formula & symmetry & system & method & remark & result \\
\hline
reaction Hacac* → acac* + H* on Al/Sc-terminated Al3Sc(111) & - & Hacac: acetylacetone (enol), acac: acetylacetonate & harmonic transition-state theory on r2SCAN+rVV10//rev-vdW-DF2 & the same calculation in rev-vdW-DF2 missed its lab check on barriers & log10 of the forward rate constant in s⁻¹ (200 °C) 9.3; log10 of the forward rate constant in s⁻¹ (300 °C) 9.8; log10 of the forward rate constant in s⁻¹ (400 °C) 10.2; log10 of the backward rate constant in s⁻¹ (300 °C, per site at unit coverages) -2.2; log10 of the reaction probability per collision from the gas (300 °C) 0.0 \\
zinc-blende InP & F-43m & interstitial Si, charge +2, no free-carrier scattering, 1e20 defects/cm³ & r2SCAN + T-matrix and Boltzmann transport & this method missed its lab check on dopants that give free carriers; the defect's scattering is probably a little low & lattice thermal conductivity at 200 K 37.4 W/(m K); lattice thermal conductivity at 400 K 20.5 W/(m K); lattice thermal conductivity at 600 K 14.1 W/(m K) \\
zircon-type ZrSiO$_{4}$ & - & Mg interstitial migration, path: the lowest for long-range travel along one line, charge +2 & HSE & not checked against measurements & lowest principal value of the saddle's elastic dipole less the ground state's orientation average (positive if it expands the crystal) -0.6 eV; middle principal value of the saddle's elastic dipole less the ground state's orientation average (positive if it expands the crystal) 2.3 eV; highest principal value of the saddle's elastic dipole less the ground state's orientation average (positive if it expands the crystal) 3.6 eV \\
Ru(0001) with one hcp-bound O atom per four top-layer Ru atoms (2×2 periodicity) & - & C atom (bonded to 3 H and N; one of 8 alike) of intact adsorbed Hf(NMe2)4, adsorption density 0.99 nm⁻² & RPBE ΔSCF on r2SCAN+rVV10 geometries & not checked against measurements & core-level C 1s binding-energy shift (relative to C bonded to 3 H and N in gaseous Hf(NMe2)4, after adding the adsorbate-free surface's work function) -0.89 eV \\